* aluminium (Al) in Fm-3m, No. 225, under uniaxial strain perpendicular to (110), in-plane lattice parameters fixed: DFT-PBEsol (remark: past the first instability in r2SCAN) true tensile stress (at 18% tensile strain) 9.91 GPa, true tensile stress (at 21% tensile strain) 10.4 GPa, true tensile stress (at 24% tensile strain) 10.7 GPa, true tensile stress (at 27% tensile strain) 11.0 GPa, true tensile stress (at 30% tensile strain) 11.2 GPa, true tensile stress (at 33% tensile strain) 11.3 GPa
* Ir in Fm-3m, under a constant hydrostatic pressure of 8 GPa, in tension along [100], other stresses relaxed, stress and strain counted from the hydrostatic state: RPBE true tensile stress (at 1% tensile strain) 4.65 GPa, true tensile stress (at 2.5% tensile strain) 11.5 GPa, true tensile stress (at 5% tensile strain) 21.8 GPa, true tensile stress (at 7.5% tensile strain) 30.6 GPa, true tensile stress (at 10% tensile strain) 37.8 GPa
* magnesia (MgO) in Fm-3m, No. 225, [111] tensile deformation with full transverse and shear relaxation: RPBE (remark: past the first instability in r2SCAN) true tensile stress (at 47.5% tensile strain) 62.8 GPa, true tensile stress (at 50% tensile strain) 62.0 GPa
* aluminium oxide (Al2O3) in R-3c, No. 167, corundum lattice, stretched along [10-11] with full lateral and shear relaxation: DFT-PBEsol true tensile stress (at 1% tensile strain) 3.77 GPa, true tensile stress (at 2.5% tensile strain) 9.10 GPa, true tensile stress (at 5% tensile strain) 16.8 GPa, true tensile stress (at 7.5% tensile strain) 23.0 GPa, true tensile stress (at 10% tensile strain) 27.5 GPa, true tensile stress (at 12.5% tensile strain) 30.4 GPa
* tantalum metal (Ta) in Im-3m, No. 229, constant hydrostatic P = 4 GPa, tension ∥ [111], other σ_ij relaxed, σ and ε referenced to the state under P alone: DFT-PBEsol true tensile stress (at 1% tensile strain) 2.19 GPa, true tensile stress (at 2.5% tensile strain) 5.23 GPa, true tensile stress (at 5% tensile strain) 9.47 GPa, true tensile stress (at 7.5% tensile strain) 11.9 GPa, true tensile stress (at 8.1% tensile strain) 12.0 GPa, true tensile stress (at 8.8% tensile strain) 12.2 GPa
* copper (Cu) in Fm-3m, No. 225, constant hydrostatic P = 4 GPa, tension ∥ [111], other σ_ij relaxed, σ and ε referenced to the state under P alone: RPBE (remark: past the first instability in r2SCAN) true tensile stress (at 27.5% tensile strain) 22.2 GPa, true tensile stress (at 30% tensile strain) 21.3 GPa
* Ru in P63/mmc, under a constant hydrostatic pressure of 4 GPa, in tension along [2-1-10], other stresses relaxed, stress and strain counted from the hydrostatic state: DFT-r2SCAN true tensile stress (at 1% tensile strain) 5.07 GPa, true tensile stress (at 2.5% tensile strain) 11.9 GPa, true tensile stress (at 5% tensile strain) 21.3 GPa, true tensile stress (at 7.5% tensile strain) 27.7 GPa, true tensile stress (at 10% tensile strain) 31.5 GPa, true tensile stress (at 12.5% tensile strain) 32.4 GPa
* elemental silicon (Si) in Fd-3m, No. 227, under uniaxial strain perpendicular to (100), in-plane lattice parameters fixed: RPBE true tensile stress (at 18% tensile strain) 21.1 GPa, true tensile stress (at 21% tensile strain) 23.1 GPa, true tensile stress (at 24% tensile strain) 24.4 GPa, true tensile stress (at 27% tensile strain) 25.3 GPa, true tensile stress (at 30% tensile strain) 25.6 GPa, true tensile stress (at 33% tensile strain) 25.5 GPa
* germanium monotelluride (GeTe) in R3m, No. 160, polar rhombohedral structure, in tension along [0001], other stresses relaxed: DFT-r2SCAN true tensile stress (at 1% tensile strain) 0.24 GPa, true tensile stress (at 2.5% tensile strain) 0.52 GPa, true tensile stress (at 5% tensile strain) 0.88 GPa, true tensile stress (at 6.2% tensile strain) 1.01 GPa, true tensile stress (at 6.9% tensile strain) 1.05 GPa, true tensile stress (at 7.5% tensile strain) 1.07 GPa
* TaN in P-6m2, WC-type structure, in uniaxial strain normal to (0001), lateral lattice held: DFT-PBEsol true tensile stress (at 1.2% tensile strain) 9.90 GPa, true tensile stress (at 3% tensile strain) 23.4 GPa, true tensile stress (at 6% tensile strain) 42.9 GPa, true tensile stress (at 9% tensile strain) 59.1 GPa, true tensile stress (at 12% tensile strain) 72.7 GPa
* gallium(III) phosphide (GaP) in F-43m, No. 216, [111] tensile deformation with full transverse and shear relaxation: DFT-r2SCAN true tensile stress (at 1% tensile strain) 1.68 GPa, true tensile stress (at 2.5% tensile strain) 4.14 GPa, true tensile stress (at 5% tensile strain) 7.94 GPa, true tensile stress (at 7.5% tensile strain) 11.2 GPa, true tensile stress (at 10% tensile strain) 13.9 GPa, true tensile stress (at 12.5% tensile strain) 15.6 GPa
* niobium mononitride (NbN) in Fm-3m, No. 225, [100] tensile deformation with full transverse and shear relaxation: DFT-r2SCAN (remark: in r2SCAN the structure is unstable, or nearly so, even before it's strained) true tensile stress (at 15% tensile strain) 29.6 GPa
* TiN in Fm-3m, under a constant hydrostatic pressure of 8 GPa, in tension along [100], other stresses relaxed, stress and strain counted from the hydrostatic state: DFT-r2SCAN (remark: past the first instability in r2SCAN) true tensile stress (at 10% tensile strain) 37.1 GPa, true tensile stress (at 12.5% tensile strain) 39.7 GPa, true tensile stress (at 15% tensile strain) 40.5 GPa, true tensile stress (at 17.5% tensile strain) 40.1 GPa, true tensile stress (at 20% tensile strain) 38.9 GPa
* metallic rhodium (Rh) in Fm-3m, No. 225, constant hydrostatic P = 4 GPa, tension ∥ [100], other σ_ij relaxed, σ and ε referenced to the state under P alone: RPBE true tensile stress (at 1% tensile strain) 3.02 GPa, true tensile stress (at 2.5% tensile strain) 7.39 GPa, true tensile stress (at 5% tensile strain) 14.1 GPa, true tensile stress (at 7.5% tensile strain) 20.0 GPa, true tensile stress (at 10% tensile strain) 24.8 GPa
* aluminium nitride (AlN) in P6_3mc, No. 186, wurtzite, [0001] tension under constant 2 GPa hydrostatic tensile stress, other stress components relaxed, stress and strain relative to the hydrostatic state: DFT-r2SCAN true tensile stress (at 1% tensile strain) 3.50 GPa, true tensile stress (at 2.5% tensile strain) 8.87 GPa, true tensile stress (at 5% tensile strain) 17.8 GPa, true tensile stress (at 7.5% tensile strain) 26.1 GPa, true tensile stress (at 10% tensile strain) 33.2 GPa, true tensile stress (at 12.5% tensile strain) 38.2 GPa
* germanium (Ge) in Fd-3m, No. 227, stretched along [100] with all other stress components relaxed to a constant 2 GPa hydrostatic tension, stress and strain in excess of their hydrostatic values: DFT-PBEsol true tensile stress (at 1% tensile strain) 0.89 GPa, true tensile stress (at 2.5% tensile strain) 2.18 GPa, true tensile stress (at 5% tensile strain) 4.32 GPa, true tensile stress (at 7.5% tensile strain) 6.39 GPa, true tensile stress (at 10% tensile strain) 8.28 GPa, true tensile stress (at 12.5% tensile strain) 9.85 GPa
* trisilicon tetranitride (Si3N4) in P6_3/m, No. 176, structure type: β-Si3N4, uniaxial loading ⊥ (10-10), zero lateral strain: RPBE true tensile stress (at 1.2% tensile strain) 4.69 GPa, true tensile stress (at 3% tensile strain) 11.5 GPa, true tensile stress (at 6% tensile strain) 22.1 GPa, true tensile stress (at 9% tensile strain) 31.6 GPa, true tensile stress (at 12% tensile strain) 39.7 GPa, true tensile stress (at 15% tensile strain) 45.9 GPa
* tungsten monocarbide (WC) in P-6m2, No. 187, WC-type, uniaxial tension along [2-1-10], other stress components relaxed: DFT-r2SCAN true tensile stress (at 15% tensile strain) 59.3 GPa, true tensile stress (at 17.5% tensile strain) 63.7 GPa, true tensile stress (at 20% tensile strain) 66.9 GPa, true tensile stress (at 22.5% tensile strain) 68.7 GPa, true tensile stress (at 25% tensile strain) 68.8 GPa, true tensile stress (at 27.5% tensile strain) 68.5 GPa
* MoSi2 in I4/mmm, C11b structure, under a constant hydrostatic pressure of 4 GPa, in tension along [001], other stresses relaxed, stress and strain counted from the hydrostatic state: DFT-r2SCAN true tensile stress (at 1% tensile strain) 5.10 GPa, true tensile stress (at 2.5% tensile strain) 12.1 GPa, true tensile stress (at 5% tensile strain) 21.8 GPa, true tensile stress (at 7.5% tensile strain) 29.2 GPa, true tensile stress (at 10% tensile strain) 34.3 GPa
* silicon dioxide (SiO2) in P3_121, No. 152, low-quartz structure, uniaxial strain ⊥ (0001), laterally clamped: DFT-PBEsol true tensile stress (at 1.2% tensile strain) 1.10 GPa, true tensile stress (at 3% tensile strain) 2.61 GPa, true tensile stress (at 6% tensile strain) 5.19 GPa, true tensile stress (at 7.5% tensile strain) 6.40 GPa, true tensile stress (at 9% tensile strain) 7.77 GPa, true tensile stress (at 10.5% tensile strain) 10.6 GPa
* gallia (Ga2O3) in C2/m, No. 12, β-gallia structure, lattice parameters b < c < a, monoclinic angle 104°, uniaxially strained normal to the (001) plane, laterally clamped: DFT-PBEsol (remark: past the first instability in r2SCAN) true tensile stress (at 15% tensile strain) 8.25 GPa
* W in Im-3m, in tension along [211], other stresses relaxed: DFT-PBEsol true tensile stress (at 1% tensile strain) 3.84 GPa, true tensile stress (at 2.5% tensile strain) 9.14 GPa, true tensile stress (at 5% tensile strain) 16.6 GPa, true tensile stress (at 7.5% tensile strain) 22.6 GPa, true tensile stress (at 10% tensile strain) 26.6 GPa, true tensile stress (at 12.5% tensile strain) 29.5 GPa
* nickel monoaluminide (NiAl) in Pm-3m, No. 221, stretched along [111] with all other stress components relaxed to a constant 2 GPa hydrostatic tension, stress and strain in excess of their hydrostatic values: DFT-r2SCAN (remark: past the first instability in r2SCAN) true tensile stress (at 27.5% tensile strain) 24.4 GPa, true tensile stress (at 30% tensile strain) 24.0 GPa
* gallium(III) arsenide (GaAs) in F-43m, No. 216, ordered substitutional alloy with Si occupying 1/8 of the As sites, F-43m Ga8As7Si cell, zero net charge, [111] tensile loading, transverse and shear stresses relaxed: RPBE true tensile stress (at 1% tensile strain) 0.95 GPa, true tensile stress (at 2.5% tensile strain) 2.34 GPa, true tensile stress (at 5% tensile strain) 4.57 GPa, true tensile stress (at 7.5% tensile strain) 6.57 GPa, true tensile stress (at 10% tensile strain) 8.26 GPa, true tensile stress (at 12.5% tensile strain) 9.48 GPa